Computed values

rhombohedral Li2NaAsBr6 (R-3) | GGA-PBEsol | computed bandgap energy: 3.08 eV
rhombohedral Sn6AuNi5 (R-3) | PET-OMat-S (machine-learned potential) | modulus of rigidity (Hill average): 34.65 GPa | modulus of elasticity (Hill average): 93.75 GPa | highest Γ-point phonon frequency of the simulation cell: 244.9 cm⁻¹ | mixing enthalpy with respect to P63/mmc AuSn and P63/mmc NiSn: 10.25 meV per atom | Poisson's ratio ν_H in the Hill approximation: 0.353 | speed of sound (longitudinal, polycrystalline): 4.105 km s⁻¹